a-SiO2 terminated by OH at an areal density of 4.1 nm⁻², band of the wag of CH2 bonded to two C (mixed with the wag of CH2 bonded to C and N; 2 modes per cell) at the reacting site after the step O-H* + SiMe3(NC4H8) → O-SiMe2(NC4H8)* + CH4, 1.5 nm² per periodic cell | r²SCAN+rVV10 (remark: one small patch, and a learned potential made the glass; the product may have lower forms) | relative contribution of the named vibration to the band 57 %